Calculated properties

| crystal | space group | system | method | remark | result |
|---|---|---|---|---|---|
| trigonal In2AlP3 | P3m1, No. 156 | - | GGA-PBEsol | - | crystal density 4.090 g/cc; mean nearest-neighbor separation 2.449 Å; cell length a 4.058 Å; cell length c 9.951 Å; average P-site bond length (4 nearest neighbors) 2.487 Å |
| Zr2Mo2C3Si | P63mc | -0.75% uniaxial strain along [1-100] | r²SCAN | - | volume 12.8 Å³ per atom |
| tetragonal Fe3Ni2 | P4/mmm, No. 123 | - | GGA-PBE | doubtful | electronic density of states near the Fermi level (within about 0.2 eV) 0.683 states/eV per atom; degree of spin polarisation around E_F -37.85 % |
| Ca2Sc2CAs2 | P-6m2 | +3.6% uniaxial strain along [0001] | r²SCAN | - | minimum optical phonon frequency ω_min at the Γ point (imaginary modes negative) 73.67 cm-1 |
| monoclinic InGaO3 | Cm, No. 8 | - | GGA-PBE | - | hole effective mass (harmonic mean over directions) 1.918 m_0 |
| InGa2N2Sb | Imm2 | +2% biaxial strain in the (001) plane, other dimensions held | MACE-MPA-0 (machine-learned potential) | - | strain-induced change in total energy 6.287 meV per atom; mean in-plane stress σ_∥ (positive = tensile) 2.693 GPa |
| orthorhombic TaTi2VSi4 | Pmm2, No. 25 | - | BLYP | doubtful: the k-mesh, or the interpolation on it, may be too coarse | electronic density of states near the Fermi level (within about 0.2 eV) 0.595 states/eV per atom |
| PdCd2Al | Pm | - | r²SCAN | doubtful: it includes the strain energy of another functional's geometry | formation energy per atom -0.27 eV atom⁻¹ |